Within HSE12, CrSbS3(001) [Pnma, No. 62] (slab thickness = 12.5 Å) is found to have an EA of 4.01 eV.

Within HSE06, Sr2SbBr [R-3m, No. 166] is found to have a calculated direct gap Eg,dir of 1.649 eV.

Within r2SCAN, a silver dopant on an indium site (Ag_In) in Hf6FeIn2 [P-62m, No. 189] (1/6 substitution) is found to have a lattice parameter along the a axis of 8.008 Å, a c of 3.325 Å, a mean dopant-site bond length (CN = 11) of 3.068 Å and a volumetric strain based on volume per atom of -0.632 %.

Within r2SCAN, Mn2FeNi [P4/mmm, No. 123] is found to have a near-Fermi-level density of states (DOS, window half-width ≈ 0.4 eV) of 0.486 states/eV per atom, a spin polarization P close to the Fermi level of 71.49 % and a max. atomic spin moment ms of 3.529 Bohr magnetons.

Within HSE06, a neutral palladium-on-gold antisite defect (Pd_Au) (7-fold site) in Ba6PdAu2Ag [R3, No. 146] (30-atom supercell) is found to have a near-Fermi-level density of states (DOS, window half-width ≈ 0.4 eV) of 0.561 states/eV per atom.

TiTa5(001) [P21/m, No. 11] (slab thickness = 16.0 Å) was studied in HISS, where its WF equals 3.86 eV.

Ti2Co7 [Fmmm] was studied in SevenNet-l3i5 (machine-learned potential), where its mean atomic volume equals 12.0 Å^3/atom.

An antimony dopant on a selenium site (Sb_Se) (3-fold site) in Bi2Se3O10 [C2/c, No. 15] (1/6 substitution) was studied in AM05 (remark: doubtful: it includes the strain energy of another functional's geometry), where its substitution energy E_sub equals -0.22 eV.

Within HSE06, a neutral Cs vacancy (11-fold site) in Cs2Sb [Pnma] (48-atom cell, Cs-rich) (remark: doubtful: it includes the strain energy of another functional's geometry) is found to have a formation enthalpy of 0.93 eV.

Within HSEsol, RhAl8(001) [I4/mmm, No. 139] (slab thickness = 7.9 Å) (remark: doubtful) is found to have a near-Fermi-level density of states (DOS, window half-width ≈ 0.2 eV) of 0.291 states/eV per atom.

Pb2SiGeO6 [Fm-3m, No. 225] was studied in MS2, where its harmonic mean of the directional hole effective masses equals 0.479 m_0.

Within PBEsol, a slab cut parallel to the (001) plane of Mn2Zn5 (~10 Å thick ({11-23} of the parent hexagonal lattice), outermost Mn replaced by Cr) is found to have an average nearest-neighbour interatomic distance of 2.566 Å, a thickness t measured between outermost atomic centres of 9.339 Å and a separation between a replacement atom and the closest atom in the rest of the thin film of 2.658 Å.

Mg3Pd2Ag3(10-10) [P-62m, No. 189] (slab thickness = 12.6 Å) was studied in PBEsol, where its calculated E_gap equals 0.00 eV.

Within HSE06, the (001) surface of rutile MgF2 [P42/mnm] (13.8 Å film) is found to have an average nearest-neighbour interatomic distance of 1.945 Å, a slab thickness between the outermost nuclei of 12.28 Å and a shortest nearest-neighbor distance of 1.873 Å.

RhIr2Te6(100) [C2/m, No. 12] (slab thickness = 10.0 Å) was studied in WC, where its calculated E_gap equals 0.00 eV.

S substituting for Cl (site 1 of 3) in Ru2Cl5Br [Amm2] (1 in 20) was studied in rev-vdW-DF2 (remark: doubtful: it includes the strain energy of another functional's geometry), where its substitution energy E_sub equals 0.61 eV.

Pb4SnSe5(100) [C2/m, No. 12] (slab thickness = 12.4 Å) was studied in HSE12, where its calculated E_gap equals 1.36 eV.

The (110) surface of HfRhPdSn [F-43m] (6.9 Å film) was studied in LDA (remark: doubtful: it includes the strain energy of another functional's geometry), where its surface energy per unit area equals 1.69 J m⁻².

Neutral lithium in an interstitial position (Li_i) in Cs3CoCl5 [I4/mcm, No. 140] (36-atom supercell) was studied in HSE06, where its calculated gap between the highest occupied and lowest unoccupied levels equals 0.661 eV, its total spin moment per cell equals 11 Bohr magnetons and its max. atomic spin moment ms equals 2.656 Bohr magnetons.

A neutral N interstitial in CaPtP [P213] (24-atom cell, from the pure elements) was studied in mBEEF (remark: doubtful: it includes the strain energy of another functional's geometry), where its formation enthalpy equals 0.70 eV.

Nb3Se [Pm-3n, No. 223] was studied in HSE06, where its calculated E_gap equals 0.00 eV.

Fe substituting for Ge in Cu2ZnGeTe4 [I-4] (1 in 4) was studied in r2SCAN+rVV10 (remark: doubtful: it includes the strain energy of another functional's geometry), where its substitution energy E_sub equals 0.36 eV.

A silver dopant on a nickel site (Ag_Ni) in Pt7Ni [Fm-3m, No. 225] (1/4 substitution) was studied in PBEsol+DMFT, where its largest persistent d-electron local moment in the paramagnet equals 0.801 Bohr magnetons and its maximum instantaneous local moment of a d shell equals 1.044 Bohr magnetons.

A neutral missing titanium atom (v_Ti) (next to 2 Ag, 7 Cu and 3 Ti) in Ti3AgCu4 [Pmm2, No. 25] (32-atom supercell) was studied in v2-sregTM, where its near-Fermi-level density of states (DOS, window half-width ≈ 0.4 eV) equals 0.844 states/eV per atom.